Relaxed structures from a DFT study of Ga on P's site at the In core of the 30° Shockley partial in InP (F-43m)

They can include metastable forms and reference structures, such as a clean host or a free molecule. Learned potentials proposed many of the starting structures, and made any amorphous part.

The defect in the dipole's cell (GaIn288P287, charge -2), relaxed in r2SCAN:
576
Lattice="22.3452 -20.4671 0.9988 21.172 20.4671 -0.9253 0 0 16.707" pbc="T T T"
P 13.015 9.77 -0.393
In 27.545 7.221 -0.258
P 27.509 9.78 -0.257
In 15.433 10.639 -0.27
In 29.905 10.64 -0.341
P 17.893 6.388 -0.228
P 25.139 6.374 -0.198
In 20.311 7.23 -0.194
P 20.282 9.784 -0.207
In 22.694 10.631 -0.203
P 15.469 13.196 -0.247
P 22.698 13.188 -0.161
In 17.887 14.045 -0.165
In 25.101 14.04 -0.197
P 17.991 16.6 -0.059
P 25.134 16.595 -0.111
In 15.858 0.441 0.031
In 20.4 17.47 -0.044
P 13.52 -0.48 0.139
In 27.967 -2.983 0.228
In 13.546 -3.035 0.293
P 32.98 -3.734 0.397
In 11.174 -6.57 0.486
In 32.974 -6.304 0.469
P 11.225 -4.053 0.495
P 8.735 -7.283 0.621
In 6.348 -3.003 0.741
In 35.415 -2.946 0.852
P 6.395 -0.439 0.876
In 4.061 0.475 0.998
P 42.975 -0.438 1.11
In 40.575 0.422 1.178
P 4.409 3.009 1.247
P 35.631 -0.399 1.286
In 6.859 3.844 1.304
P 6.923 6.397 1.419
In 35.92 3.886 1.53
P 9.977 -0.637 1.633
P 35.963 6.441 1.565
In 9.363 7.221 1.614
P 11.893 2.921 1.718
P 33.517 3.124 1.687
In 31.143 7.283 1.702
P 31.126 9.833 1.732
In 11.804 10.68 1.666
In 14.306 3.822 1.846
P 14.25 6.373 1.769
P 28.752 6.402 1.83
P 16.657 9.785 1.827
In 26.307 10.631 1.837
In 28.817 3.84 1.889
P 21.522 6.377 1.901
In 16.67 7.231 1.853
In 23.933 7.224 1.89
P 23.902 9.781 1.881
In 19.073 10.635 1.884
P 19.096 13.191 1.925
P 26.304 13.187 1.875
In 21.505 14.046 1.939
P 31.258 -0.452 1.966
P 19.18 2.974 1.95
P 26.418 2.975 1.956
In 21.594 3.822 1.963
P 21.58 16.603 2.039
In 23.983 17.472 2.006
P 24.163 -0.438 2.107
In 12.245 0.413 2.143
In 19.343 0.426 2.129
In 26.57 0.416 2.064
P 16.942 -0.432 2.181
P 19.534 -17.481 2.306
In 21.936 -16.617 2.255
P 22.007 -14.058 2.338
In 24.422 -13.204 2.341
In 21.993 -6.392 2.337
P 21.908 -3.837 2.264
P 29.227 -3.826 2.348
In 17.097 -2.984 2.295
In 24.322 -2.992 2.273
In 33.51 0.647 2.325
In 17.195 -13.196 2.402
P 17.198 -10.639 2.429
P 24.447 -10.646 2.37
In 19.607 -9.795 2.377
In 26.872 -9.795 2.411
P 19.579 -7.239 2.358
P 26.859 -7.238 2.379
In 14.749 -6.407 2.448
In 29.291 -6.382 2.445
P 14.703 -3.85 2.408
In 31.666 -2.957 2.396
In 9.964 -3.101 2.478
P 31.73 -10.676 2.556
In 12.371 -9.823 2.569
P 12.353 -7.27 2.611
P 34.168 -7.221 2.603
In 7.532 -6.435 2.718
In 36.599 -6.395 2.831
P 7.563 -3.883 2.777
In 7.827 0.437 2.804
P 36.667 -3.837 2.936
In 39.107 -3.014 3.026
P 2.981 -0.435 3.107
P 39.373 -0.46 3.246
In 0.589 0.438 3.17
In 36.972 0.362 3.358
P 8.136 2.935 3.376
P 37.096 2.955 3.579
In 10.594 3.734 3.743
P 10.585 6.314 3.727
In 34.767 7.264 3.67
In 32.372 3.976 3.803
P 32.338 6.51 3.796
In 13.005 7.217 3.835
P 13.009 9.784 3.776
In 29.922 10.657 3.833
In 27.547 7.25 3.916
P 27.517 9.806 3.919
In 15.432 10.642 3.905
P 15.458 13.201 3.935
P 15.529 2.96 3.968
P 30.023 2.97 3.957
In 17.954 3.817 4.025
In 25.211 3.825 4.034
P 17.889 6.371 3.951
P 25.144 6.385 3.977
In 20.308 7.222 3.986
P 20.289 9.778 3.97
In 22.7 10.633 3.975
P 22.719 13.193 4.014
In 17.879 14.043 4.015
In 25.124 14.054 3.979
In 30.12 0.381 4.091
P 22.806 2.974 4.061
P 17.951 16.6 4.122
P 25.203 16.616 4.061
In 20.365 17.464 4.132
P 20.571 -0.437 4.204
P 27.722 -0.449 4.189
In 15.661 0.419 4.234
In 22.967 0.421 4.184
P 23.134 -17.47 4.342
In 25.552 -16.605 4.343
In 20.704 -2.989 4.344
In 18.313 -16.634 4.402
P 25.631 -14.049 4.435
In 20.793 -13.209 4.431
P 23.207 -7.24 4.433
In 18.373 -6.398 4.449
P 18.303 -3.844 4.379
P 25.554 -3.841 4.372
In 27.984 -2.996 4.413
P 13.219 -0.437 4.369
P 18.386 -14.067 4.477
In 28.056 -13.196 4.5
P 20.812 -10.648 4.463
P 28.094 -10.637 4.514
In 15.996 -9.804 4.528
In 23.228 -9.797 4.455
P 15.969 -7.25 4.52
In 25.632 -6.396 4.458
P 32.993 -3.727 4.545
In 13.473 -2.988 4.475
P 13.596 -10.657 4.626
In 30.527 -9.78 4.627
P 30.536 -7.211 4.563
In 11.111 -6.36 4.673
In 32.965 -6.306 4.663
P 11.056 -3.768 4.69
P 8.73 -7.255 4.798
In 6.441 -2.995 4.908
In 35.456 -2.982 5.04
P 6.744 -0.436 4.998
In 4.298 0.434 5.139
In 33.584 0.642 5.126
P 42.884 -0.441 5.297
In 40.486 0.422 5.382
P 4.449 2.988 5.413
P 35.835 -0.475 5.494
In 6.885 3.827 5.463
P 6.935 6.386 5.583
In 35.946 3.883 5.685
P 35.972 6.438 5.745
In 9.367 7.22 5.785
In 11.801 10.684 5.843
P 11.84 2.885 5.923
P 33.557 3.099 5.862
P 14.236 6.345 5.938
In 31.135 7.292 5.902
P 31.123 9.84 5.914
In 14.276 3.788 6.028
In 28.804 3.843 6.017
P 28.746 6.404 5.994
In 16.658 7.217 6.025
P 16.653 9.774 5.998
In 26.305 10.626 6.018
P 19.187 2.975 6.127
P 26.408 2.973 6.123
In 21.599 3.822 6.144
P 21.523 6.377 6.08
In 23.935 7.222 6.067
P 23.9 9.779 6.062
In 19.071 10.627 6.055
P 19.1 13.183 6.093
P 26.297 13.181 6.062
In 21.509 14.044 6.107
P 31.452 -0.38 6.167
P 21.594 16.602 6.188
In 23.994 17.481 6.156
P 16.965 -0.44 6.281
P 24.135 -0.443 6.293
In 19.359 0.425 6.267
In 26.531 0.414 6.263
In 21.918 -16.615 6.433
P 21.908 -3.84 6.442
In 24.323 -2.995 6.442
P 19.511 -17.482 6.482
P 21.999 -14.056 6.515
In 24.413 -13.194 6.52
P 24.447 -10.637 6.547
P 19.576 -7.239 6.541
In 21.991 -6.394 6.518
P 14.703 -3.859 6.535
P 29.254 -3.804 6.522
In 17.095 -2.991 6.455
In 17.2 -13.195 6.578
P 17.198 -10.638 6.613
In 19.607 -9.795 6.557
In 26.873 -9.786 6.596
P 26.868 -7.228 6.558
In 14.754 -6.415 6.606
In 29.302 -6.365 6.64
In 31.695 -2.911 6.569
In 12.102 0.404 6.564
P 31.731 -10.678 6.735
In 12.37 -9.827 6.705
P 12.355 -7.276 6.7
P 34.16 -7.216 6.785
In 7.525 -6.45 6.908
In 9.927 -3.101 6.92
In 36.593 -6.398 7.027
P 7.53 -3.902 7.001
P 36.644 -3.843 7.151
In 39.079 -3.002 7.218
P 3.01 -0.423 7.19
In 7.682 0.451 7.232
In 0.61 0.438 7.282
P 39.306 -0.444 7.47
In 36.901 0.434 7.628
P 8.09 2.967 7.579
P 9.932 -0.628 7.745
P 37.093 2.999 7.769
In 34.755 7.277 7.844
In 10.561 3.749 7.939
P 10.575 6.321 7.905
P 13.017 9.762 7.933
In 32.364 3.892 7.961
P 32.348 6.454 7.962
In 13.003 7.205 8.002
In 29.905 10.64 8.015
P 15.554 2.972 8.142
P 29.982 3.029 8.112
P 17.893 6.388 8.128
In 27.544 7.222 8.097
P 27.508 9.78 8.098
In 15.432 10.636 8.077
P 15.47 13.19 8.111
In 30.164 0.483 8.193
P 22.807 2.967 8.242
In 17.967 3.838 8.198
In 25.217 3.816 8.215
P 25.138 6.374 8.157
In 20.311 7.23 8.163
P 20.282 9.784 8.15
In 22.693 10.631 8.153
P 22.699 13.188 8.195
In 17.887 14.043 8.182
In 25.101 14.04 8.159
P 25.135 16.595 8.243
P 27.771 -0.432 8.326
P 18.001 16.597 8.264
In 20.406 17.469 8.291
P 20.529 -0.433 8.39
In 15.858 0.441 8.387
In 22.938 0.412 8.374
P 23.14 -17.472 8.504
In 25.56 -16.609 8.501
P 25.551 -3.836 8.536
In 20.696 -2.986 8.521
P 13.52 -0.481 8.494
In 18.32 -16.627 8.588
P 25.632 -14.053 8.599
In 20.793 -13.208 8.612
P 20.814 -10.649 8.64
In 23.229 -9.796 8.634
P 23.21 -7.24 8.608
In 18.36 -6.392 8.627
In 25.634 -6.39 8.637
P 18.287 -3.835 8.558
In 13.546 -3.035 8.648
In 27.979 -2.984 8.582
P 18.388 -14.063 8.656
In 28.061 -13.21 8.667
P 28.095 -10.649 8.69
In 15.981 -9.798 8.706
P 15.951 -7.24 8.701
P 30.534 -7.217 8.748
P 32.954 -3.725 8.696
P 13.57 -10.629 8.802
In 30.525 -9.783 8.81
In 11.174 -6.569 8.841
In 32.964 -6.298 8.862
P 11.225 -4.053 8.851
P 8.735 -7.283 8.976
In 6.349 -3.003 9.095
P 6.396 -0.44 9.229
In 35.396 -2.951 9.252
In 4.06 0.471 9.35
P 42.967 -0.438 9.456
In 40.563 0.418 9.531
P 4.407 3.005 9.601
P 35.614 -0.405 9.659
In 6.857 3.838 9.658
P 6.92 6.389 9.773
In 35.915 3.878 9.877
P 35.963 6.435 9.914
P 9.976 -0.638 9.988
P 33.517 3.106 10.048
In 9.359 7.215 9.968
In 11.809 10.663 9.999
P 11.892 2.921 10.071
P 14.244 6.377 10.117
In 31.144 7.28 10.059
P 31.127 9.831 10.086
In 14.303 3.826 10.197
In 28.822 3.829 10.238
P 28.755 6.394 10.179
In 16.665 7.235 10.206
In 23.934 7.223 10.246
P 16.649 9.788 10.181
P 23.9 9.781 10.238
In 19.066 10.639 10.237
In 26.307 10.629 10.193
P 26.303 13.186 10.231
P 31.223 -0.426 10.284
P 19.181 2.975 10.306
P 26.422 2.968 10.305
In 21.596 3.822 10.321
P 21.521 6.377 10.258
P 19.089 13.195 10.279
In 21.499 14.048 10.292
In 26.582 0.407 10.418
P 21.574 16.606 10.386
In 23.978 17.471 10.358
P 16.944 -0.43 10.537
P 24.171 -0.442 10.456
In 12.244 0.413 10.497
In 19.346 0.426 10.485
In 21.931 -16.62 10.606
P 21.918 -3.838 10.612
In 24.338 -2.996 10.618
P 19.529 -17.484 10.655
P 22.003 -14.061 10.69
In 24.417 -13.208 10.694
P 24.441 -10.65 10.723
In 19.606 -9.796 10.729
P 19.579 -7.24 10.71
P 26.856 -7.243 10.732
In 21.994 -6.393 10.69
P 29.212 -3.821 10.67
In 17.099 -2.983 10.651
In 33.482 0.625 10.711
In 17.193 -13.198 10.754
P 17.197 -10.641 10.781
In 26.865 -9.797 10.77
In 14.749 -6.407 10.802
In 29.29 -6.373 10.826
P 14.704 -3.849 10.762
In 9.962 -3.102 10.833
In 31.665 -2.92 10.78
P 31.729 -10.689 10.915
In 12.371 -9.823 10.923
P 34.169 -7.266 10.949
P 12.354 -7.271 10.965
In 7.53 -6.435 11.073
P 7.561 -3.883 11.133
In 36.576 -6.381 11.181
In 7.825 0.434 11.159
P 36.705 -3.834 11.292
In 39.119 -3.023 11.353
P 2.977 -0.436 11.458
In 0.583 0.433 11.519
P 39.374 -0.464 11.597
In 36.975 0.372 11.725
P 8.135 2.932 11.73
P 37.101 2.967 11.925
In 34.769 7.261 12.022
In 10.592 3.733 12.097
P 10.584 6.311 12.081
P 32.341 6.506 12.15
P 13.003 9.78 12.128
In 32.375 3.968 12.16
In 13.002 7.22 12.188
In 29.922 10.656 12.186
P 15.526 2.967 12.322
P 30.022 2.975 12.31
P 17.885 6.375 12.305
P 25.148 6.379 12.33
In 20.304 7.226 12.34
In 27.552 7.239 12.269
P 20.283 9.783 12.325
P 27.52 9.798 12.272
In 22.695 10.636 12.329
In 15.42 10.652 12.258
P 15.447 13.208 12.286
In 25.12 14.054 12.334
In 30.132 0.383 12.45
P 22.812 2.97 12.414
In 17.952 3.82 12.379
In 25.22 3.819 12.387
P 22.713 13.196 12.369
In 17.864 14.052 12.368
P 25.194 16.616 12.417
P 27.729 -0.455 12.541
In 22.978 0.416 12.537
P 17.952 16.608 12.472
In 20.362 17.463 12.484
P 20.579 -0.438 12.558
In 15.66 0.425 12.588
P 23.127 -17.476 12.693
In 25.544 -16.615 12.696
P 18.312 -3.843 12.732
P 25.554 -3.843 12.723
In 20.716 -2.991 12.696
P 13.219 -0.436 12.723
In 18.314 -16.629 12.753
P 18.387 -14.063 12.83
P 25.619 -14.062 12.787
In 20.793 -13.208 12.785
P 20.81 -10.648 12.816
In 23.226 -9.798 12.809
P 23.204 -7.242 12.786
In 18.375 -6.397 12.802
In 25.631 -6.398 12.811
Ga 33.026 -3.678 12.831
In 13.474 -2.986 12.829
In 27.994 -3.008 12.757
In 28.043 -13.214 12.852
P 28.075 -10.663 12.866
In 15.997 -9.804 12.881
P 30.536 -7.251 12.912
P 15.971 -7.25 12.873
P 13.598 -10.659 12.978
In 30.502 -9.792 12.978
In 11.111 -6.361 13.027
In 32.965 -6.236 13.002
P 11.056 -3.768 13.044
P 8.73 -7.256 13.152
In 6.434 -2.996 13.263
In 35.418 -2.956 13.412
P 6.741 -0.437 13.352
In 4.294 0.431 13.493
In 33.591 0.601 13.515
P 42.886 -0.442 13.65
In 40.488 0.421 13.731
P 4.445 2.984 13.767
In 6.882 3.823 13.817
P 35.882 -0.436 13.872
P 6.932 6.38 13.935
In 35.945 3.88 14.035
P 35.973 6.438 14.098
In 9.364 7.218 14.138
P 33.562 3.085 14.213
In 11.806 10.677 14.21
P 11.84 2.887 14.278
P 14.23 6.355 14.3
In 31.137 7.291 14.254
P 31.124 9.839 14.266
In 14.274 3.796 14.385
In 28.814 3.833 14.38
P 21.524 6.376 14.431
P 28.75 6.397 14.351
In 16.654 7.223 14.38
In 23.936 7.221 14.418
P 16.645 9.78 14.351
P 23.899 9.778 14.412
In 19.064 10.633 14.41
In 26.306 10.624 14.369
P 19.092 13.19 14.446
P 26.296 13.179 14.413
P 31.429 -0.366 14.542
P 19.188 2.975 14.479
P 26.414 2.968 14.48
In 21.602 3.821 14.494
In 21.502 14.047 14.462
In 23.984 17.481 14.514
P 16.966 -0.439 14.632
In 19.362 0.425 14.618
In 26.546 0.407 14.616
P 21.581 16.606 14.551
P 24.145 -0.445 14.651
P 19.511 -17.481 14.834
In 21.916 -16.617 14.786
P 21.916 -3.839 14.798
In 17.099 -2.991 14.806
In 24.335 -2.998 14.797
P 21.997 -14.058 14.868
In 17.2 -13.194 14.931
In 24.411 -13.197 14.873
P 24.442 -10.641 14.9
In 19.608 -9.794 14.91
In 26.867 -9.789 14.943
P 19.578 -7.238 14.895
P 26.865 -7.234 14.91
In 21.992 -6.394 14.871
P 14.706 -3.859 14.888
P 29.213 -3.8 14.898
In 31.695 -2.948 14.858
In 12.102 0.406 14.918
P 17.2 -10.637 14.967
In 14.755 -6.414 14.959
In 29.303 -6.356 14.957
P 31.732 -10.686 15.083
In 12.372 -9.829 15.058
P 12.357 -7.277 15.053
P 34.166 -7.249 15.13
In 7.524 -6.45 15.261
In 9.926 -3.1 15.272
In 36.573 -6.383 15.375
P 7.528 -3.903 15.354
P 36.688 -3.829 15.498
P 3.009 -0.424 15.547
In 39.097 -2.997 15.584
In 0.609 0.437 15.636
In 7.681 0.451 15.586
P 39.325 -0.438 15.831
P 8.09 2.968 15.933
In 36.933 0.478 15.971
P 9.931 -0.627 16.097
P 37.105 3.032 16.131
In 34.757 7.276 16.195
In 10.561 3.751 16.295
In 32.364 3.894 16.298
P 10.576 6.324 16.261
P 32.349 6.456 16.316
In 13.002 7.211 16.372
P 15.555 2.972 16.494
P 29.986 3.028 16.49
In 17.967 3.838 16.549
In 30.171 0.473 16.554
P 22.808 2.967 16.594
In 25.218 3.816 16.566
P 20.53 -0.433 16.743
P 27.775 -0.429 16.698
In 22.939 0.411 16.724
P 23.139 -17.472 16.858
In 18.333 -16.614 16.943
In 25.559 -16.609 16.854
P 18.288 -3.835 16.91
P 25.541 -3.836 16.913
In 20.697 -2.986 16.873
P 18.394 -14.053 17.011
P 25.633 -14.053 16.952
In 20.799 -13.203 16.965
In 28.062 -13.209 17.017
P 20.817 -10.644 16.995
P 28.096 -10.648 17.039
In 23.231 -9.794 16.988
P 23.211 -7.239 16.964
In 18.361 -6.392 16.981
In 25.635 -6.39 16.982
In 15.982 -9.798 17.06
In 30.526 -9.778 17.146
P 15.951 -7.239 17.054
P 30.537 -7.212 17.083
P 13.571 -10.63 17.156
